Q: What does PBEsol ΔSCF on r2SCAN+rVV10 geometries give for a Cl atom (bonded to Si of the surface) of reacted MoO2Cl2 (split into ClMoO2 (on Si) and Cl (on Si)) on unpassivated silicon (100) in the p(2×2) tilted-dimer structure (areal coverage of 0.85 per square nanometer) (remark: not checked against measurements; other products may be lower)?
A: The ΔBE(Cl 2p3/2) vs. Cl bonded to Mo in MoO2Cl2(g) is -2.55 eV.

Q: What does PBE0-D3(BJ) on r2SCAN+rVV10 geometries give for the reaction W-O + HCl → W-Cl + H-O of one molecule with one W-O bond in vitreous WO3 (at one 1.7 Å bond picked for a low transition state, with the attacked W bonded to 4 O, and the leaving O to 1 W) (remark: a learned potential made the glass; its cells are open ones, with large voids)?
A: The calculated electronic gap of the cell at k = 0 before the gas molecule enters is 4.42 eV.

Q: What does harmonic transition-state theory on rev-vdW-DF2 give for the reaction Al(CH3O)(CH3)2* → Al(CH3)2* + CH3O* on Al-terminated D023-ZrAl3(110) (remark: this method missed its lab check on barriers)?
A: The decadic logarithm of the forward rate coefficient in s⁻¹ at 200 °C is 6.8, the decadic logarithm of the forward rate coefficient in s⁻¹ at 300 °C is 7.9, the decadic logarithm of the forward rate coefficient in s⁻¹ at 400 °C is 8.6, the log10 of the reverse rate constant in s⁻¹ at 300 °C, per site at unit coverages is 8.9 and the log10 γ at 300 °C, γ = reaction probability per gas-surface collision is 0.0.

Task: estimate the harmonic transition-state theory on r2SCAN+rVV10//rev-vdW-DF2 result for the reaction SiH4* → SiH3* + H* on Si-terminated NiSi2(111) precovered with 7.8 Cl per nm² (1.15 nm² cell) (remark: the same calculation in rev-vdW-DF2 missed its lab check on clean surfaces' barriers; the surface itself rearranges; the layer rearranges into a higher form than its reference, and a lower one may exist).
Answer: decadic logarithm of the forward rate coefficient in s⁻¹ at 200 °C -8.4, decadic logarithm of the forward rate coefficient in s⁻¹ at 300 °C -5.0, decadic logarithm of the forward rate coefficient in s⁻¹ at 400 °C -2.7, log10 of the reverse rate constant in s⁻¹ at 300 °C, per site at unit coverages 6.4 and base-10 logarithm of the reaction probability per incident gas molecule at 300 °C, if not blocked by the layer -17.2

Task: estimate the r2SCAN on r2SCAN+rVV10 geometries result for an Al atom (in CH3AlCl; bonded to C and Cl, and to 2 O of the surface) of reacted AlMe2Cl (split into CH3AlCl (on O) and C2H6 (with CH3 from the slab, with no bond to the surface)) on α-cristobalite SiO2(101) with 4.9 OCH3 per nm² (coverage 0.61 per nm²) (remark: other products may be lower).
Answer: atoms-in-molecules (AIM) charge on Al in the ground state 2.40 e, final-state partial charge on Al from Bader analysis, including the charge of the core hole 2.66 e and extra electrons in the adsorbate's Bader volumes with the core hole relative to the ground state (overestimate of charge transfer) 0.22

Q: What does harmonic transition-state theory on rev-vdW-DF2 give for the reaction Mo(PhEt)2* → Mo(cyclo[C(CHCH3)CHCHCHCHCH])(PhEt)* + H* on Mo(110) precovered with 0.6 PhEt per nm² (1.75 nm² cell, PhEt: ethylbenzene) (remark: this method missed its lab check on clean surfaces' barriers; may be too fast, as any rise to the separated fragments isn't counted)?
A: The decadic logarithm of the forward rate coefficient in s⁻¹ at 200 °C is 10.6, the decadic logarithm of the forward rate coefficient in s⁻¹ at 300 °C is 11.1 and the decadic logarithm of the forward rate coefficient in s⁻¹ at 400 °C is 11.5.

Q: What does PBE0-D3(BJ)//ωB97X-D3(BJ) give for the gas-phase formation of HfHI3 and SiHCl2I from HfI4 and SiH2Cl2 via ligand exchange (remark: not checked against measurements; the saddle lies below the separated products)?
A: The ΔH‡(298 K) relative to separated reactants on the singlet surface is 85.9 kJ/mol.

Task: estimate the G0W0@ωB97X-D3(BJ)//ωB97X-D3(BJ) result for gaseous Ti(NEtMe)4 (name: tetrakis(ethylmethylamido)titanium) (remark: not checked against measurements).
Answer: BE of occupied level 13 (levels counted from the highest, degeneracies grouped) 16.1 eV, BE of occupied level 14 (levels counted from the highest, degeneracies grouped) 18.8 eV, BE of occupied level 15 (levels counted from the highest, degeneracies grouped) 21.3 eV, BE of occupied level 16 (levels counted from the highest, degeneracies grouped) 23.5 eV and BE of occupied level 17 (levels counted from the highest, degeneracies grouped) 26.7 eV

Q: What does HSEsol give for Mg on Al's site next to Zr on Al's site in wurtzite AlN (space group P63mc) (in its lowest form at each charge) (remark: not checked against measurements)?
A: The relaxation volume ΔV_rel of the +1 charge state, Fermi energy at the valence band edge is 13.1 Å3, the charge-state +1 relaxation volume, Fermi level pinned to the conduction band edge is 19.9 Å3, the ∂E^f/∂ε_biax, (001) plane, tensile ε > 0, q = +1, E_F = VBM is -282 meV/%, the strain derivative of the defect formation energy for uniaxial stress along [100] (tensile strain positive), charge state +1, E_F at the VBM, minimum over defect orientations is -100 meV/% and the formation energy change per unit tensile strain under [100] uniaxial stress, highest value over orientations, q = +1, E_F at the valence band maximum is -99 meV/%.

Task: estimate the HSE06 ΔSCF on r2SCAN+rVV10 geometries result for a Si atom (in Cl3Si; bonded to 3 Cl, and to Zn of the surface) of the adsorbed product of the step SiCl3* → SiCl2* + Cl* (earlier: Si2Cl6 dissociates at its bond to SiCl3; SiCl3 = trichlorosilyl) on pristine (10-10)-oriented slab of wurtzite-phase ZnO (areal coverage of 0.75 per square nanometer) (remark: its lab check passed, but had no case like this; the product may have lower forms).
Answer: Si 2p3/2 binding energy (referenced to the vacuum level of the adsorbate-free surface, calibrated to one measured line) 107.12 eV

Q: What does LAK ΔSCF on r2SCAN geometries give for a Ga atom (neighbours O at 1.82, 1.86 and 1.90 Å; H at 1.60 Å; nearest metal In at 2.97 Å; 1.6 Å from the defect) at an O vacancy holding one H (charge -1; as H on metal; the missing O was bonded to 2 In, 1 Ga and 1 Zn; nearest metals Ga at 2.1 Å, In at 2.2 Å, Zn at 2.2 Å, In at 2.4 Å and Zn at 3.2 Å) in amorphous multicomponent oxide with In, Ga and Zn cations in a mole ratio of 1:3:2 (remark: not checked against measurements; a learned potential made the glass; it may ionize in a larger cell; metals trap two of the electrons, and in HSE06 such forms are almost never as stable as charge +1; without the cell's charged background, about 0.2 eV higher per unit of positive charge)?
A: The Ga 2p core-level shift (CLS) from the mean Ga binding energy in the pristine film is -0.24 eV.

Task: estimate the LAK on r2SCAN geometries result for an O atom (bonded to 1 Ga and 3 Zn; 3.87 Å from the defect) at an O vacancy with one H 2.8 Å away (charge -1; as H on metal; the missing O was bonded to 1 Ga and 2 Zn; the metals nearest to the vacant site are Zn at 1.5 Å, Ga at 1.6 Å, Zn at 1.9 Å, Zn at 3.2 Å and Zn at 3.5 Å) in Ga-Zn-O in the amorphous phase (Ga:Zn at. ratio 1:5) (remark: such values missed their lab check; a learned potential made the glass; metals trap two of the electrons, and in HSE06 such forms are almost never as stable as charge +1).
Answer: ¹⁷O quadrupolar coupling constant C_Q 2.45 MHz